{"compound": "monoclinic InGa2AlO6", "space_group": "C2/c, #15", "system": "(001) face, 5.2 Å film", "method": "MACE-MPA-0 (machine-learned potential)", "surface energy [J/m²]": 1.0}
{"compound": "tetragonal TaNbSn", "space_group": "I4mm, #107", "system": "(100) face, 12.3 Å film", "method": "LDA", "remark": "doubtful: it includes the strain energy of another functional's geometry", "surface energy [J/m²]": 2.5}
{"compound": "SrPdIn", "space_group": "Pnma", "system": "(001) surface, 16.9 Å film", "method": "vdW-DF3-opt2", "remark": "doubtful: it includes the strain energy of another functional's geometry", "surface energy [J/m²]": 1.0}
{"compound": "tetragonal CaCu8As4", "space_group": "I4/m, #87", "system": "(101) face, 10.7 Å film", "method": "optPBE-vdW", "remark": "doubtful: it includes the strain energy of another functional's geometry", "surface energy [J/m²]": 0.9}
{"compound": "half-Heusler HfPtPb", "system": "(110) face, 11.3 Å film", "method": "PET-MAD-S 1.6 (machine-learned potential)", "surface energy [J/m²]": 1.6}
{"compound": "monoclinic Ba2Au6AgZn", "space_group": "C2/m, #12", "system": "(010) face, 13.8 Å film", "method": "HSE12s", "remark": "doubtful: it includes the strain energy of another functional's geometry", "surface energy [J/m²]": 0.6}
{"compound": "tetragonal CrIr5", "space_group": "P4/mmm, #123", "system": "(110) face, 5.7 Å film", "method": "r²SCAN+rVV10", "surface energy [J/m²]": 3.4}
{"compound": "tetragonal PdAg4Zn5", "space_group": "P4/mmm, #123", "system": "(101) face, 12.1 Å film", "method": "mBEEF", "remark": "doubtful: it includes the strain energy of another functional's geometry", "surface energy [J/m²]": 1.0}
{"compound": "monoclinic LiBa2AlS4", "space_group": "P2_1/m, #11", "system": "(100) face, 13.7 Å film", "method": "optB88-vdW", "remark": "doubtful: it includes the strain energy of another functional's geometry", "surface energy [J/m²]": 0.8}
{"compound": "BaLa2Pt", "space_group": "R-3m", "system": "(11-20) surface, 6.3 Å film", "method": "HSE", "remark": "doubtful: it includes the strain energy of another functional's geometry", "surface energy [J/m²]": 0.6}
{"compound": "monoclinic Ba2Ca3Ag2", "space_group": "C2/m, #12", "system": "(110) face, 4.2 Å film", "method": "MS0", "remark": "doubtful: it includes the strain energy of another functional's geometry", "surface energy [J/m²]": 0.5}
{"compound": "monoclinic PtNi6Zn2", "space_group": "C2/m, #12", "system": "(100) face, 7.6 Å film", "method": "HISS", "remark": "doubtful: it includes the strain energy of another functional's geometry", "surface energy [J/m²]": 1.0}
{"compound": "CaPtAl", "space_group": "P4/nmm", "system": "(100) surface, 8.4 Å film", "method": "r²SCAN", "surface energy [J/m²]": 1.1}
{"compound": "alpha-UO3", "space_group": "P-3m1, #164", "system": "(10-10) face, 16.3 Å film", "method": "GGA-PBEsol", "surface energy [J/m²]": 0.7}
{"compound": "hexagonal MgTi4InN2", "space_group": "P-6m2, #187", "system": "(11-20) face, 6.1 Å film", "method": "r²SCAN+D3(BJ)-ATM", "remark": "doubtful: it includes the strain energy of another functional's geometry", "surface energy [J/m²]": 2.2}
{"compound": "orthorhombic Ti2Ta2Zn", "space_group": "Fmmm, #69", "system": "(100) face, 6.9 Å film", "method": "r²SCAN", "surface energy [J/m²]": 2.2}